DFT results

DFT-PBEsol run on monoclinic La5PbSiO12 (space group C2) finished: K0 = 132 GPa
DFT-HSE06 run on monoclinic CaFeO2Cl (space group C2/m) (remark: not the ground state) finished: net magnetization = 1.00 μ_B/atom
TM run on InGa4As2Sb3 (space group F222), Ge substituting for Ga (site 2 of 2), 1 in 12 (remark: doubtful: it includes the strain energy of another functional's geometry) finished: substitution energy = 1.00 eV
DFT-HSE06 run on triclinic Sn8Se5S3 (space group P1) (remark: doubtful: it includes the strain energy of another functional's geometry) finished: E_mix (ref. SnS and SnSe, both Cmc21) = 5.022 meV per atom
DFT-r2SCAN run on D022 VAl3, Ti at the Al position (site 2 of 2), 1 of 27 replaced finished: substitution energy = 0.73 eV
DD-r²SCANH run on monoclinic Be2Zn2TeSe3 (space group Pm) finished: computed bandgap energy = 2.77 eV
DFT-PBEsol run on orthorhombic In2Al3PSb4 (space group Imm2), Sn at the Sb position (site 2 of 4), 1 of 20 replaced (remark: doubtful) finished: M_tot per cell = 0.221 μ_B, maximum atom-resolved spin moment = 0.025 μ_B
DFT-HSE06 run on ZrS2 (space group P21/m), (100) surface, 9.6 Å film finished: CBM depth below vacuum = 4.63 eV
r²SCAN+SOC run on TaNb14Rh (space group P4/mmm), neutral Rh-on-Nb antisite (site 5 of 5), 32-atom cell finished: N(E) within ~0.4 eV of EF = 1.001 states/eV per atom
DFT-HSE06 run on cubic AuSnSb (space group F-43m), neutral interstitial Cu atom, 24 atoms per supercell finished: N(E) within ~0.4 eV of EF = 0.301 states/eV per atom
DFT-PBEsol run on tetragonal Ca4Ir (space group I41/amd), Ru at the Ir position, 1 of 6 replaced finished: N(E) within ~0.4 eV of EF = 0.599 states/eV per atom
DFT (LDA) run on monoclinic CaGa4O7 (space group C2/c), Pd at the Ga position (site 1 of 2), 12.5% Pd substitution finished: M_tot per cell = 1 μ_B, maximum atom-resolved spin moment = 0.507 μ_B